Crystal	Symmetry	System	Theory	Remark	Surface energy per unit area [J/m²]
AgHgI2	#2	(02-1) surface	r2SCAN+rVV10	-	0.21
KPa2P3	P-3m1	(0001) surface, another cut	r2SCAN	-	0.81
TiPt2Cd	I4/mmm	(001) surface	r2SCAN	-	1.63
KSnP	P63mc	(10-10) surface	r2SCAN+rVV10	-	0.61
BaCaH4	#129	(001) surface	r2SCAN	-	0.30
Sc5AsS6	P-1	(010) surface	r2SCAN	-	0.67
Ta3Cd	#129	(001) surface	r2SCAN	-	0.87
Ga13Al14Ge2As27	#146	(10-11) surface	r2SCAN	may be polar	1.04
Y4In2Se7	#11	(001) surface	r2SCAN+rVV10	-	0.12
MgIr2S4	#227	(311) surface	r2SCAN	-	1.23
Ag2PbZnS4	#82	(110) surface	r2SCAN+rVV10	-	0.53
MgSc4(SH)2S6	#44	(001) surface	r2SCAN	-	0.51